{"formula": "Al3PAs2", "sg": "No. 44", "case": "neutral vacancy on the arsenic sublattice (V_As), 30-atom cell, from the pure elements", "xc": "MACE-MPA-0 (machine-learned potential)", "E_form [eV]": 3.44}
{"formula": "LiGaS2", "sg": "No. 156", "case": "neutral vacancy on the gallium sublattice (V_Ga), 36-atom cell, from the pure elements", "xc": "PET-OMat-S+D3(BJ) (machine-learned potential)", "E_form [eV]": 4.30}
{"formula": "In3AlN3Sb", "sg": "No. 25", "case": "neutral antisite antimony on the aluminum sublattice (Sb_Al), 32-atom cell, from the pure elements", "xc": "PBEsol", "E_form [eV]": 2.02}
{"formula": "In4AlP4As", "sg": "No. 8", "case": "neutral antisite phosphorus on the indium sublattice (P_In) (site 4 of 4), 30-atom cell, from the pure elements", "xc": "PBEsol", "E_form [eV]": 1.86}
{"formula": "B27 TiSi", "case": "neutral vacancy on the silicon sublattice (V_Si), 32-atom cell, Si-rich", "xc": "r²SCAN", "E_form [eV]": 2.85}
{"formula": "Zr4GeSb7", "sg": "No. 6", "case": "neutral native antimony interstitial (Sb_i), 24-atom cell, from the pure elements", "xc": "PBEsol", "E_form [eV]": 5.10}
{"formula": "TaMoN2", "sg": "No. 156", "case": "neutral interstitial hydrogen (H_i), 32-atom cell, from the pure elements", "xc": "PBEsol", "E_form [eV]": 1.36}
{"formula": "ordered Sc0.5In0.5N", "sg": "No. 166", "case": "neutral antisite scandium on the indium sublattice (Sc_In), 28-atom cell, from the pure elements", "xc": "PBEsol", "E_form [eV]": -4.39}
{"formula": "AgAl3", "sg": "No. 123", "case": "neutral native aluminum interstitial (Al_i), under -1% of biaxial strain in the (001) plane, 32-atom cell, Ag-rich", "xc": "TPSS", "remark": "doubtful: it includes the strain energy of another functional's geometry", "E_form [eV]": 2.67}
{"formula": "SbSeI", "sg": "No. 62", "case": "neutral antisite selenium on the iodine sublattice (Se_I), 24-atom cell, from the pure elements", "xc": "PBE+D3(BJ)", "E_form [eV]": 1.67}
{"formula": "SnGeSSe", "sg": "No. 160", "case": "neutral native selenium interstitial (Se_i), 28-atom cell, from the pure elements", "xc": "r²SCAN", "E_form [eV]": 1.36}
{"formula": "Mo3TlTe3", "sg": "No. 176", "case": "neutral antisite tellurium on the thallium sublattice (Te_Tl), 28-atom cell, from the pure elements", "xc": "PBEsol", "E_form [eV]": 1.59}